First-principles data

Al1 Na1 Si1 (space group P4/nmm) | GGA-PBE | density: 2.06 g/cm³ | energy above competing phases: -87 meV/atom | cohesive energy: 3.12 eV/atom | states at Fermi level: 0.17 per eV per atom
Mn1 Mo1 N3 Na1 (space group Cc) | HSE06 | computed least direct gap: 2.29 eV